Computed values

formula & case & functional & remark & result \\
\hline
an O vacancy with added 2 H near the interface of HfO2 on Ge(001) & 0.4 Å into the amorphous HfO2 from interface 1, the upper (001) face of Ge against HfO2 & hybrid DFT (HSE06) & one site in one model; a nearby site is lower; a lower state of another sort isn't counted; includes a wider rearrangement of the stack; a lower structure may be missing; a broken-symmetry spin state; the passivant doesn't stay bonded at the defect; not checked against measurements & binding energy of 2 H relative to free atoms (positive = bound), in charge state +2 before and after 7.04 eV \\
Al vacancy with 2 added H atoms near the amorphous Al$_2$O$_3$/amorphous InGaZnO$_4$ interface & d$_{int}$ = 1.8 Å (in a-Al$_2$O$_3$, from interface #1) & DFT (r2SCAN) & one site in one model; not checked against measurements & binding energy of 2 H relative to free atoms (positive = bound), in charge state -1 before and after 10.49 eV; −ΔE for the capture of 2 free H atoms, E$_F$ at the VBM of a-InGaZnO$_4$ 10.39 eV \\
Ga vacancy with added 2 H near the interface of Al$_2$SiO$_5$ on GaN(0001) & 3.5 Å into the GaN from its (0001) gallium-face interface with Al$_2$SiO$_5$ (interface 1) & DFT (r2SCAN) & one site in one model; the defect moves or rebonds away from this site; includes a wider rearrangement of the stack; not checked against measurements & dissociation energy into 2 free H atoms, Fermi level at midgap of GaN 9.19 eV \\
single oxygen vacancy with 2 extra H near the amorphous SiO$_2$/amorphous InGaZnO$_4$ heterointerface (model 2) & d$_{int}$ = 3.2 Å (in a-InGaZnO$_4$, from interface #1) & DFT (r2SCAN) & one site in one model; the defect moves or rebonds away from this site; a lower state of another sort isn't counted; an unsure charge correction; a lower structure may be missing; the passivant doesn't stay bonded at the defect; its depth differs with its charge; not checked against measurements & binding energy of 2 H relative to free atoms (positive = bound), in charge state +2 before and after 5.02 eV \\
O vacancy with 2 H atoms added near the interface between orthorhombic Hf$_{0.5}$Zr$_{0.5}$O$_2$(100) and amorphous SiO$_2$ & d$_{int}$ = 0.6 Å (in a-SiO$_2$, from interface #1) & hybrid DFT (HSE06) & one site in one model; includes a wider rearrangement of the stack; the passivant doesn't stay bonded at the defect; not checked against measurements & binding energy (positive if bound) relative to 2 free H atoms (Fermi level at the VBM of orthorhombic Hf0.5Zr0.5O2) 10.54 eV; binding energy (positive if bound) relative to 2 free H atoms (Fermi level at mid-gap of orthorhombic Hf0.5Zr0.5O2) 4.98 eV \\
(V_N + 2H) defect near the interface of Si$_3$N$_4$ with the Si(001) substrate & d$_{int}$ = 3.7 Å (in a-Si$_3$N$_4$, from interface #1) & DFT (r2SCAN) & one site in one model; the passivant doesn't stay bonded at the defect; not checked against measurements & binding energy of 2 H relative to free atoms (positive = bound), in charge state +1 before and after 5.38 eV; energy released on binding 2 free H atoms, E$_F$ = E$_{VBM}$ of Si 5.38 eV; energy gained on binding 2 isolated hydrogen atoms, Fermi level at mid-gap of Si 5.16 eV \\
an O vacancy with added 2 H near the interface of SiO2 on 4H-SiC(11-20) & 0.6 Å into the amorphous SiO2 from interface 1 & DFT (r2SCAN) & one site in one model; the passivant doesn't stay bonded at the defect; not checked against measurements & binding energy of 2 H relative to free atoms (positive = bound), in charge state 0 before and after 6.00 eV; binding energy (positive if bound) relative to 2 free H atoms (Fermi level at mid-gap of 4H-SiC) 6.00 eV; binding energy (positive if bound) relative to 2 free H atoms (Fermi level at the CBM of 4H-SiC) 6.00 eV \\
O vacancy with added 2 H near the interface of La-doped HfO2/SiO2 on Si(001) & 0.2 Å into a-HfO$_2$ from interface 2 (first SiO$_2$-HfO$_2$ interface) & hybrid DFT (HSE06) & one site in one model; includes a wider rearrangement of the stack; a lower structure may be missing; the passivant doesn't stay bonded at the defect; its depth differs with its charge; not checked against measurements & energy released on binding 2 free H atoms, E$_F$ = E$_{VBM}$ of Si 4.85 eV \\
an O vacancy with added 2 H near the interface of SiO2 on Si0.75Ge0.25(110) strained to Si & 0.3 Å into the amorphous SiO2 from interface 1 & hybrid DFT (HSE06) & one site in one model; includes a wider rearrangement of the stack; not checked against measurements & binding energy of 2 H relative to free atoms (positive = bound), in charge state -1 before and after 4.01 eV; binding energy of 2 H relative to free atoms (positive = bound), in charge state -2 before and after 3.54 eV \\
O vacancy with 2 added H atoms near the amorphous HfO$_2$/amorphous SiO$_2$ interface & d$_{int}$ = 1.2 Å (in a-HfO$_2$, from interface #1) & DFT (r2SCAN) & one site in one model; a nearby site is lower; a lower state of another sort isn't counted; a lower structure may be missing; the passivant doesn't stay bonded at the defect; not checked against measurements & −ΔE for the capture of 2 free H atoms, E$_F$ at the VBM of a-HfO$_2$ 9.15 eV \\
Si vacancy plus 2 H atoms near the interface of HfO$_2$ on an Si(001) substrate & 3.1 Å into the silicon from its upper (001) interface with HfO$_2$ (interface 1) & hybrid DFT (HSE06) & one site in one model; includes a wider rearrangement of the stack; the carrier is trapped on other atoms nearby; not checked against measurements & binding energy of 2 H relative to free atoms (positive = bound), in charge state +1 before and after 4.86 eV \\
N vacancy with added 2 H near the interface of pseudomorphic Al0.25Ga0.75N on GaN(0001) & 1.6 Å into the GaN from its (0001) gallium-face interface with Al$_{0.25}$Ga$_{0.75}$N (interface 1) & hybrid DFT (HSE06) & one site in one model; the passivant doesn't stay bonded at the defect; its depth differs with its charge; not checked against measurements & binding energy of 2 H relative to free atoms (positive = bound), in charge state +3 before and after 5.36 eV; E$_{bind}$ (positive = bound) referenced to 2 H atoms in vacuum, E$_F$ = E$_V$ of GaN 5.36 eV \\
regular Si-Si bond with added 2 H near the interface of SiO2 on relaxed Si0.5Ge0.5(001) & depth in Si$_{0.5}$Ge$_{0.5}$ = 0.7 Å, relative to interface 2 & DFT (r2SCAN) & one site in one model; not checked against measurements & binding energy of 2 H relative to free atoms (positive = bound), in charge state 0 before and after 4.76 eV; E$_{bind}$ (positive = bound) referenced to 2 H atoms in vacuum, E$_F$ = E$_V$ of Si$_{0.5}$Ge$_{0.5}$ 4.76 eV; dissociation energy into 2 free H atoms, Fermi level at midgap of Si$_{0.5}$Ge$_{0.5}$ 4.76 eV; binding energy relative to 2 free H atoms (positive if bound), Fermi level at the CBM of Si$_{0.5}$Ge$_{0.5}$ 4.76 eV \\
an O vacancy with added 2 H near the interface of amorphous Al2O3 on monolayer WSe2 & 1.7 Å into the amorphous Al2O3 from interface 1 & HISS & one site in one model; a lower structure may be missing; includes a wider rearrangement of the stack; not checked against measurements & binding energy of 2 H relative to free atoms (positive = bound), in charge state +2 before and after 6.26 eV; binding energy (positive if bound) relative to 2 free H atoms (Fermi level at the VBM of monolayer WSe2) 6.26 eV \\
a Si vacancy with added 2 H near the interface of Si4O5N2 on Si(001) & 3.4 Å into the Si from interface 1 & hybrid DFT (HSE06) & one site in one model; a nearby site is lower; a lower state of another sort isn't counted; not checked against measurements & binding energy of 2 H relative to free atoms (positive = bound), in charge state +2 before and after 6.21 eV; binding energy of 2 H relative to free atoms (positive = bound), in charge state +1 before and after 6.29 eV; binding energy of 2 H relative to free atoms (positive = bound), in charge state -1 before and after 6.29 eV; binding energy of 2 H relative to free atoms (positive = bound), in charge state -2 before and after 6.09 eV; energy released on binding 2 free H atoms, E$_F$ = E$_{VBM}$ of Si 6.41 eV; binding energy relative to 2 free H atoms (positive if bound), Fermi level at the CBM of Si 6.29 eV \\